Computed values

Formula & Space group & System & Theory & Result \\
\hline
SrAg$_2$GaSi & - & (100)-oriented slab, about 9 Å thick (on the ordered crystal's own axes), with Au for the outermost Ag & HSE06 & density of states within about 0.2 eV of the Fermi energy 0.242 states/eV per atom \\
IrRhGe4 & I41/amd & (010) surface, 8.3 Å film & PBEsol & density of states within about 0.2 eV of the Fermi energy 0.544 states/eV per atom \\
CoPt5 & - & (110) film, about 8 Å thick ({100} on the underlying cubic axes), with Ir for the outermost Co & r2SCAN & density of states within about 0.2 eV of the Fermi energy 1.217 states/eV per atom; spin polarization near E$_F$ -1.13 %; largest single-site spin moment (m$_{max}$) 2.267 Bohr magnetons \\
C40 TiSi2 & P6222 & - & LDA & density of states within about 0.2 eV of the Fermi energy 0.418 states/eV per atom \\
(001) body-centered cubic Ta surface & - & 8.2 Å film & HSEsol & density of states within about 0.2 eV of the Fermi energy 0.636 states/eV per atom \\
(11$\bar{2}$0) TiWN$_2$ surface & P3m1, No. 156 & 6.1 Å film & r2SCAN & density of states within about 0.2 eV of the Fermi energy 0.474 states/eV per atom \\
Au3Sn2Bi2 & C2/m & (110) surface, 12.1 Å film & r2SCAN & density of states within about 0.2 eV of the Fermi energy 0.420 states/eV per atom \\
(110) Pt$_2$Pd$_3$Cu surface & P4/mmm, No. 123 & 5.8 Å film & r2SCAN+SOC & density of states within about 0.2 eV of the Fermi energy 1.260 states/eV per atom \\
Sc5PtAu4 & P4/mmm & (101) surface, 9.9 Å film & HSE03 & density of states within about 0.2 eV of the Fermi energy 0.492 states/eV per atom \\
Hf$_2$Pt$_3$Pd & P4mm, No. 99 & - & HSE12s & density of states within about 0.2 eV of the Fermi energy 0.455 states/eV per atom \\
(100) Ba$_2$In$_3$Bi$_2$ surface & C2/m, No. 12 & 11.5 Å film & optB88-vdW & density of states within about 0.2 eV of the Fermi energy 0.563 states/eV per atom \\
(100) RuIr$_2$Cu$_2$Al$_4$ surface & I$\bar{4}$m2, No. 119 & 6.1 Å film & optB88-vdW & density of states within about 0.2 eV of the Fermi energy 0.572 states/eV per atom \\
Ir$_3$Cu$_2$ & R$\bar{3}$m, No. 166 & - & HSE12s & density of states within about 0.2 eV of the Fermi energy 0.672 states/eV per atom \\
K$_2$AgAuTe$_2$ & P$\bar{6}$m2, No. 187 & - & PBEsol & density of states within about 0.2 eV of the Fermi energy 0.029 states/eV per atom; Hill shear modulus 15.57 GPa; aggregate Young's modulus Y (VRH) 39.75 GPa; elastic constant C$_{11}$ 86.02 GPa; elastic constant C$_{12}$ 46.43 GPa; elastic constant C$_{13}$ 10.56 GPa \\
(101) Fe$_5$Al$_4$Si surface & P4/mmm, No. 123 & 5.5 Å film & PBEsol & density of states within about 0.2 eV of the Fermi energy 0.715 states/eV per atom; spin polarization near E$_F$ -35.01 %; largest single-site spin moment (m$_{max}$) 2.732 Bohr magnetons \\
(110) CaLa$_2$Pd surface & Pnma, No. 62 & 9.0 Å film & PBEsol & density of states within about 0.2 eV of the Fermi energy 1.253 states/eV per atom \\
Ag2Zn8Ga & C2/m & (001) surface, 19.0 Å film & HSE06 & density of states within about 0.2 eV of the Fermi energy 0.232 states/eV per atom \\
Ti6Ru5Ir & Immm & (001) surface, 6.5 Å film & r2SCAN & density of states within about 0.2 eV of the Fermi energy 0.721 states/eV per atom \\
(11$\bar{2}$0) Nb$_4$AlSiC$_2$ surface & P$\bar{6}$m2, No. 187 & 4.7 Å film & PBEsol & density of states within about 0.2 eV of the Fermi energy 0.501 states/eV per atom \\
SrPdZnSn$_2$ & P4/nmm, No. 129 & - & HSE06 & density of states within about 0.2 eV of the Fermi energy 0.339 states/eV per atom \\
(100) Nb$_2$Au surface & P4/nmm, No. 129 & 8.4 Å film & r2SCAN+rVV10 & density of states within about 0.2 eV of the Fermi energy 0.696 states/eV per atom \\
(11$\bar{2}$0) Bi$_2$SbTe surface & R$\bar{3}$m, No. 166 & 6.9 Å film & HSE06 & density of states within about 0.2 eV of the Fermi energy 0.435 states/eV per atom \\
(110) Ba$_4$Mg$_3$Ag surface & P4/mmm, No. 123 & 5.9 Å film & HISS & density of states within about 0.2 eV of the Fermi energy 0.856 states/eV per atom \\
(0001) Ni3Sn-type La$_3$Al surface & P6$_3$/mmc, No. 194 & 10.7 Å film & PBEsol & density of states within about 0.2 eV of the Fermi energy 1.091 states/eV per atom \\